Within DFT-r2SCAN, tetragonal Ni9GaSb2 [#123] is found to have a bulk modulus K of 194 GPa.

monoclinic Ba2Sr3CaS6 [#12] was studied in r2SCAN+rVV10, where its bulk modulus K equals 52 GPa.

Within DFT-r2SCAN, trigonal AlSnAsO6 [#163] is found to have a bulk modulus K of 228 GPa.

Within r2SCAN+rVV10, tetragonal CoFeSe2 [#115] is found to have a bulk modulus K of 30 GPa.

ErNiP [P63/mmc] was studied in DFT-r2SCAN, where its bulk modulus K equals 138 GPa.

Within r2SCAN+U, Cu8Fe2O5(PO4)4 [C2] is found to have a bulk modulus K of 105 GPa.

tetragonal Sr2Ir4InGe3 [#115] was studied in DFT-r2SCAN, where its bulk modulus K equals 132 GPa.

rhombohedral SrMgAu2 [#166] was studied in DFT-r2SCAN, where its bulk modulus K equals 51 GPa.

Within DFT-r2SCAN, KBaRhH6 [F-43m] is found to have a bulk modulus K of 32 GPa.

Within DFT-r2SCAN, monoclinic Sc4GaAsTe2 [#10] is found to have a bulk modulus K of 72 GPa.

Within DFT-r2SCAN, orthorhombic Ru3B [#63] is found to have a bulk modulus K of 324 GPa.

CeRu4Sn6 [I-42m] was studied in DFT-r2SCAN, where its bulk modulus K equals 126 GPa.

trigonal AlSiAsS [#156] was studied in r2SCAN+rVV10, where its bulk modulus K equals 35 GPa.

cubic Sc2ZnIn [#225] was studied in DFT-r2SCAN, where its bulk modulus K equals 77 GPa.

Within DFT-r2SCAN, hexagonal Y3RuIn5 [#189] is found to have a bulk modulus K of 74 GPa.

Within DFT-r2SCAN, tetragonal Ni6IrPt [#123] is found to have a bulk modulus K of 230 GPa.